Computed values

When YSc₂AlN₄ (I4̄m2, no. 119) is calculated with GGA-PBEsol, the mean electron effective mass is 0.20 electron masses.
We ran GGA-PBEsol on Sn₂ScTaO₆ (Fm3̄m, no. 225) (external pressure of 20 GPa) and found that its mean electron effective mass is 0.22 electron masses.
We ran GLLB-SC on CdSnO₂ (P4/nmm, no. 129) (external pressure of 3 GPa) and found that its mean electron effective mass is 0.60 electron masses.
We ran GGA-PBEsol on CdZn₃S₂Te₂ (Cmm2, no. 35) (under uniaxial strain of +0.5% in the [001] direction) and found that its mean electron effective mass is 0.10 electron masses.
We ran GGA-PBE on TiSiC₂ (P3m1, no. 156) and found that its mean electron effective mass is 0.78 electron masses.
When ordered W₀.₇₅Mo₀.₂₅O₃ (Amm2, no. 38) (under uniaxial strain of -2% in the [100] direction) is calculated with GGA-PBEsol (remark: doubtful), the mean electron effective mass is 0.23 electron masses.
When B4N3P (Cm) (+1.5% biaxial strain in the (001) plane) is calculated with GGA-PBEsol, the mean electron effective mass is 0.43 electron masses.
We ran WC on Na2Ti3Cl8 (R3m) (remark: doubtful) and found that its mean electron effective mass is 4.20 electron masses.
We ran GGA-PBEsol on Cd₃SeTe₂ (Imm2, no. 44) (+2.25% (001) biaxial strain) and found that its mean electron effective mass is 0.05 electron masses.
We ran GGA-PBEsol on ordered ZnS₀.₅Se₀.₅ (P3m1, no. 156) (-1.2% (0001) biaxial strain) and found that its mean electron effective mass is 0.14 electron masses.
We ran GGA-PBEsol on ordered Ga₀.₇₅Al₀.₂₅N (Pm, no. 6) (shear strain of +3% between the [010] and [001] directions) and found that its mean electron effective mass is 0.21 electron masses.
When Ta₂O₅ (Pmmn, no. 59) (+1% biaxial strain parallel to (100), zero out-of-plane strain) is calculated with GGA-PBE, the mean electron effective mass is 0.48 electron masses.